Simulation summary

A surface Si atom (bonded to 3 Si, and to Zr of the adsorbate; 0.1 Å below the adsorbate-free surface's top heavy atom; one of 2 alike) beside intact adsorbed Zr(NEtMe)4 on p(2×2) asymmetric-dimer reconstruction of clean Si(100) (coverage 0.42 per nm²) was studied in r²SCAN on r²SCAN+rVV10 geometries (remark: partly dissociated, with a bond stretched by over 18%), where its ground-state partial charge on Si from Bader analysis equals -0.04 e and its Bader charge of Si with the core hole (hole charge included) equals -1.27 e.
Within r²SCAN, a gallium atom occupying a silicon lattice site complexed with an oxygen atom occupying a carbon lattice site in 4H-carborundum (4H polytype, charge -1, on the C site with 4 Si at 1.89 Å and the Si site with 4 C at 1.89 to 1.90 Å) is found to have a Bader charge of one Si atom 4.1 Å from the defect center of 2.77 e.